DFT results

Q: What does transition-state theory on ωB97M-V//r²SCAN+rVV10 give for the reaction O-[C8H11O2Si]* + Ru(EtCp)2 → O-Ru(EtCp)* + [C8H11O2Si]EtCp (Ru(EtCp)2 = bis(ethylcyclopentadienyl)ruthenium) at a full inhibitor layer of trimethoxy(phenyl)silane (bound by SiPh(OMe)3 + H* → SiC8H11O2* + CH4O; 2.1 per nm²), less one molecule per cell, on amorphous SiO₂ with 4.1 OH/nm² (supercell area 1.45 nm², p_gas = 10 Pa) (remark: not checked against measurements; a higher saddle may lie on the way; from a constrained structure, not a true saddle; one patch of a glass that a learned potential made; the reference layer relaxed to a lower form; the slab has a lower form; with estimated vibrations)?
A: The base-10 logarithm of the per-site net rate in s⁻¹ at 150 °C, assuming no competing reactions is -48.4, the base-10 logarithm of the per-site net rate in s⁻¹ at 250 °C, assuming no competing reactions is -39.5 and the base-10 logarithm of the per-site net rate in s⁻¹ at 350 °C, assuming no competing reactions is -33.3.

Q: What does transition-state theory on HSE06-D3(BJ)//r²SCAN+rVV10 give for the reaction Ru(tmm)(CO)3 → Ru(tmm)(CO)2* + CO (Ru(tmm)(CO)3 = tricarbonyl(trimethylenemethane)ruthenium) at a full inhibitor layer of 2,2,6,6-tetramethyl-3,5-heptanedione (enol) (bound by Hthd + NH2* → C11H19O2* + NH3; 1.7 per nm²), less one molecule per cell, on a-Si₃N₄ with 4.3 NH₂/nm² and 4.3 NH/nm² (supercell area 1.16 nm², p_gas = 10 Pa) (remark: not checked against measurements; its edge-sharing tetrahedra may be unusually reactive; one patch of a glass that a learned potential made; the reference layer relaxed to a lower form; the slab has a lower form; with estimated vibrations)?
A: The base-10 logarithm of the per-site net rate in s⁻¹ at 150 °C, assuming no competing reactions is -13.4, the base-10 logarithm of the per-site net rate in s⁻¹ at 250 °C, assuming no competing reactions is -10.9 and the base-10 logarithm of the per-site net rate in s⁻¹ at 350 °C, assuming no competing reactions is -9.1.